{"compound": "first transition state (TS1) along the pathway by which HCl breaks the Sc–O bond of Sc(OH)2(H2O)-OSc(OH)2(H2O) (a cluster representing Sc2O3) in water", "system": "3 further explicit waters, etchant at 1 mol/L, its parts already together, a path on which the metal first binds the new group; at this point: Sc-Cl forms", "method": "ωB97M-V/SMD//B3LYP-D4", "Wiberg index of the scissile Sc–O bond to the leaving group": 0.50, "q_IAO(central Sc) [e]": 1.39, "IAO charge on the leaving O [e]": -0.84, "forming-bond Sc–Cl Wiberg index": 0.09}
{"compound": "second intermediate along the pathway by which H3PO4 breaks the Sc–O bond of Sc(OH)F(H2O)-OSc(OH)2(H2O) (a cluster representing Sc2O3) in water", "system": "3 further explicit waters, etchant at 1 mol/L, a path on which the metal first binds the new group; at this point: with the bond whole and a new group other than water on the metal", "method": "ωB97M-V/SMD//B3LYP-D4", "Wiberg index of the scissile Sc–O bond to the leaving group": 0.15, "q_IAO(central Sc) [e]": 1.40, "IAO charge on the leaving O [e]": -0.70}
{"compound": "the first transition state in the aqueous cleavage of the Sc-O bond of Sc(OH)F(H2O)-OSc(OH)2(H2O) (a cluster model of Sc2O3) by HF", "system": "3 further explicit waters, etchant at 1 mol/L, a path on which the metal first binds the new group; at this point: Sc-F forms", "method": "ωB97M-V/SMD//B3LYP-D4", "Wiberg index of the scissile Sc–O bond to the leaving group": 0.48, "q_IAO(central Sc) [e]": 1.46, "IAO charge on the leaving O [e]": -0.82, "forming-bond Sc–F Wiberg index": 0.12}